## karrooite (MgTi2O5) (Cmcm)
BLYP results
bulk modulus K: 153 GPa
experiment: bulk modulus = 158 GPa (karrooite (pseudobrookite type), disordered cations, K' fixed at 4, high-pressure X-ray diffraction)